DFT results

Sc₆Bi₃Sb₂Te in #12 by r2SCAN+rVV10 => formation energy from the elements -1.04 eV per atom
ICl₂ in #1 by r2SCAN+rVV10 => formation energy from the elements -0.30 eV per atom
Mg₆Ag₁₀Ga in #162 by r2SCAN => formation energy from the elements -0.09 eV per atom
K3ScPu2O9 in P-3m1 by r2SCAN => formation energy from the elements -2.71 eV per atom
Rb₃CuGe₄ in #59 by r2SCAN => formation energy from the elements -0.24 eV per atom
Ni₅GeB₂ in #140 by r2SCAN => formation energy from the elements -0.25 eV per atom
Rb₂Mg₂O₃ in #14 by r2SCAN => formation energy from the elements -2.09 eV per atom
LiSr₂RhO₆ in #225 by r2SCAN => formation energy from the elements -1.85 eV per atom
BaTc(PO₄)₂ in #12 by r2SCAN => formation energy from the elements -2.52 eV per atom
CsHg2F5 in Immm by r2SCAN => formation energy from the elements -1.96 eV per atom
K₄Y₃PuSe₈ in #166 by r2SCAN+rVV10 => formation energy from the elements -2.00 eV per atom
YCmO₄ in #166 by r2SCAN => formation energy from the elements -3.06 eV per atom
CsNa₂CrS₄ in #121 by r2SCAN+rVV10 => formation energy from the elements -1.05 eV per atom
BaLa₂Rh in #166 by r2SCAN => formation energy from the elements -0.42 eV per atom
ZrNiCuIn in #216 by r2SCAN => formation energy from the elements -0.38 eV per atom
Zr₅Mn₄Al in #47 by r2SCAN => formation energy from the elements -0.11 eV per atom